First-principles data

InSb (space group F-43m) doped with 9.0×10²⁰ cm⁻³ Si occupying 6.25% of the Sb sublattice, periodic impurity array (q = 0), undoped r2SCAN+rVV10 latt. params., w/o SOC; LAK on r2SCAN geometries (remark: not checked against measurements); number of free holes contributed by each dopant atom: 1
ZnTe (F-43m) with Na on 6.25% of the Zn sites (1.1×10²¹ cm⁻³), periodic array of neutral dopants, at the undoped r2SCAN+rVV10 lattice, no spin-orbit coupling; TASK on r2SCAN geometries (remark: not checked against measurements); number of free holes contributed by each dopant atom: 1
GaAlAs2 (P-4m2) doped with magnesium to 6.8×10²⁰ cm⁻³ (6.25% of the aluminum sites), ordered alloy, neutral dopants in a periodic supercell, undoped r2SCAN lattice parameters, without SOC; LAK on r2SCAN geometries (remark: not checked against measurements); number of free holes contributed by each dopant atom: 1